Computed values

[PBEsol] tetragonal scheelite BiVO4, Ge_Bi center, on 1 of 4 sublattice sites: substitution energy = 1.76 eV
[PBEsol] Y4P2S3 [P-6m2, hexagonal], Cl_S center, on 1 of 9 sublattice sites (remark: doubtful: it includes the strain energy of another functional's geometry): substitution energy = 0.04 eV
[PET-OMAD-S (machine-learned potential)] Ba2TaSnO6 [P4/mmm], Nb substituting for Ta, 1 in 4: substitution energy = 0.30 eV
[PBEsol] rock salt ZnO, Al_Zn center, on 1 of 16 sublattice sites: substitution energy = -2.45 eV